Computed values

Calculations on an In atom (bonded to 5 O; 3.33 Å from the defect) at an O vacancy holding one H (charge +1; as H on metal; the missing O was bonded to 1 In, 1 Ga and 1 Zn; nearest metals Zn at 1.8 Å, In at 2.0 Å, Ga at 2.8 Å, Zn at 3.0 Å and Zn at 3.3 Å) in a-InGaZnO4 (low density, 5.24 g/cc) with HSE06 on r2SCAN geometries (remark: such values missed their lab check, which had only other elements; a learned potential made the glass; the structure isn't a minimum in HSE06) yield a quadrupole coupling C_Q of ¹¹⁵In of -178 MHz.